Computed values

Q: What does PET-MAD-S 1.6 (machine-learned potential) give for BiKRb2 (F-43m) (remark: doubtful: the cell and its end members may not have kept one structure)?
A: The alloy formation enthalpy from the Fm-3m parent compounds Rb3Bi and K3Bi is -8.052 meV atom⁻¹.